{"formula": "a free-standing (010) film of 6 cation layers cut from polar orthorhombic (Pca21) HfO2", "case": "polar axis c, with 2 × (O replaced by NH) on each face per 26 Å² cell", "xc": "r²SCAN+rVV10", "remark": "not checked against measurements", "mean bond length of N bound to 4 cations (at the surface) [Å]": 2.13, "mean Bader charge of N bound to 4 cations (at the surface) [e]": -1.66, "mean bond length of NH2 bound to 2 cations (at the surface) [Å]": 2.40, "mean Bader charge of NH2 bound to 2 cations (at the surface) [e]": -0.66, "mean bond length of O bound to 2 cations (at the surface) [Å]": 2.03, "mean Bader charge of O bound to 2 cations (at the surface) [e]": -1.31}
{"formula": "a free-standing (001) film of 6 cation layers cut from polar orthorhombic (Pca21) ZrO2", "case": "polar axis c, with 1 × (O replaced by N on the positive face and O replaced by F on the negative face) per 27 Å² cell", "xc": "r²SCAN+rVV10", "remark": "not checked against measurements", "mean bond length of N bound to 4 cations (inside the film) [Å]": 2.12, "mean Bader charge of N bound to 4 cations (inside the film) [e]": -1.66}
{"formula": "a free-standing (101) film of 8 cation layers cut from polar orthorhombic (Pca21) Hf0.5Zr0.5O2", "case": "polar axis c, Hf and Zr in alternate planes, with 3 × (O replaced by NH) on each face per 37 Å² cell", "xc": "r²SCAN+rVV10", "remark": "not checked against measurements; it may have no barrier to the lower form; only metastable", "mean bond length of N bound to 4 cations (inside the film) [Å]": 2.15, "mean Bader charge of N bound to 4 cations (inside the film) [e]": -1.66}